Task: estimate the r2SCAN+rVV10 result for Mo substituting for Ge in GeSb2Te4 (space group R3m) (1 in 4).
Answer: a-axis lattice constant 4.221 Å, lattice constant c 42.49 Å, average nearest-neighbor distance at the 3-coordinate dopant site 2.825 Å and per-atom volume change ΔV/V<sub>0</sub> -0.967 %